The reaction Sb(CH3)3(g) → Sb(CH3)2* + CH3* (dissociative adsorption; Sb(CH3)2 goes to the Si rest atom and CH3 to the Si adatom) at an adatom and the nearest rest atom (bare Si and bare Si) on clean silicon (111) surface with a 2×2 array of adatoms (lateral cell area of 1.54 nm²) was studied in r2SCAN+rVV10 (remark: the path was followed in a higher electronic state; the surface has already gained unpaired spins), where its ΔE_ZPE of the intrinsic activation barrier (adsorbed state → TS) equals -0.06 eV and its zero-point energy correction to the adsorption energy before reaction equals 0.03 eV.